DFT results

When Pb4HgS5 (Amm2) is calculated with r²SCAN+rVV10, the formation energy per atom is -0.56 eV atom⁻¹. When AgBiCdSe3 (Cmcm) is calculated with r²SCAN, the formation energy per atom is -0.41 eV atom⁻¹.